First-principles data

[rev-vdW-DF2] adsorbed CH3CH2O on Pt(111): shortest O-Pt distance (adsorbate O, surface Pt) = 2.17 Å, carbon–hydrogen bond length in the adsorbate = 1.10 Å, C-C bond length of the adsorbed species = 1.51 Å, carbon–oxygen bond length in the adsorbate = 1.46 Å